Simulation summary

Q: What does PBEsol give for Ga3Ta2Zr3C in P63/mcm?
A: The cell volume per atom is 16 Å³/atom.